First-principles data

B3LYP-D4/C-PCM gives the first intermediate in the aqueous cleavage of the Ge-Ge bond of GeH2-Ge on an edge of a ten-atom cage cut from germanium and capped with H, as on a (100) face (a cluster model of germanium) by water (3 further explicit waters, in pure water, direct path with no adduct; at this point: with the bond broken and a new group on the center) a length of the Ge–Ge bond to the leaving group of 4.193 Å, a Ge–O distance to the incoming group of 1.855 Å and an angle between the newly formed bond and the leaving-group bond of 49 deg.

B3LYP-D4/C-PCM predicts that the transition state in the aqueous cleavage of the Ge-Ge bond of GeH2(GeH3)-GeH3 (a cluster model of germanium) by HF (6 further explicit waters, etchant at 1 mol/L, direct path with no adduct; at this point: Ge-F forms, Ge-Ge breaks and H transfer) has a length of the Ge–Ge bond to the leaving group of 3.475 Å, a magnitude of the imaginary frequency ν‡ of 925 cm^-1, a germanium–fluorine separation along the forming bond of 1.852 Å and an angle between the forming bond and the leaving-group bond of 172 deg.

B3LYP-D4/C-PCM predicts that the first transition state in the aqueous cleavage of the Ge-Ge bond of GeH2(OH)-GeH3 (a cluster model of germanium) by water (helped by NH3) (3 further explicit waters, etchant at 1 mol/L, associative path; at this point: Ge-O forms and H transfer) has a length of the Ge–Ge bond to the leaving group of 2.431 Å, a magnitude of the imaginary frequency ν‡ of 772 cm^-1, a germanium–oxygen separation along the forming bond of 2.406 Å and an angle between the forming bond and the leaving-group bond of 84 deg.

B3LYP-D4/C-PCM predicts that the first transition state in the aqueous cleavage of the Ge-Ge bond of GeH2(OH)-GeH3 (a cluster model of germanium) by water (helped by H3PO4) (3 further explicit waters, etchant at 1 mol/L, direct path with no adduct; at this point: Ge-O forms, Ge-Ge breaks and H transfer) has a length of the Ge–Ge bond to the leaving group of 3.339 Å, a magnitude of the imaginary frequency ν‡ of 64 cm^-1, a germanium–oxygen separation along the forming bond of 1.839 Å and an angle between the forming bond and the leaving-group bond of 172 deg.

B3LYP-D4/C-PCM predicts that the first transition state in the aqueous cleavage of the Ge-Ge bond of GeH(GeH3)(OH)-GeH3 (a cluster model of germanium) by water (helped by H3PO4) (3 further explicit waters, etchant at 1 mol/L, direct path with no adduct; at this point: Ge-O forms, Ge-Ge breaks and H transfer) has a length of the Ge–Ge bond to the leaving group of 3.474 Å, a magnitude of the imaginary frequency ν‡ of 34 cm^-1, a germanium–oxygen separation along the forming bond of 1.845 Å and an angle between the forming bond and the leaving-group bond of 169 deg.